[r2SCAN+rVV10] CdBeTe2 (space group I-42d): 11 component of the elastic stiffness tensor in Voigt notation = 76.0 GPa, 12 component of the elastic stiffness tensor in Voigt notation = 40.7 GPa, 13 component of the elastic stiffness tensor in Voigt notation = 39.9 GPa, 33 component of the elastic stiffness tensor in Voigt notation = 66.1 GPa, 44 component of the elastic stiffness tensor in Voigt notation = 31.8 GPa, 66 component of the elastic stiffness tensor in Voigt notation = 32.3 GPa